cubic Sc4FeAl3 (space group Im-3m, #229) by r2SCAN meta-GGA → incompressibility 78 GPa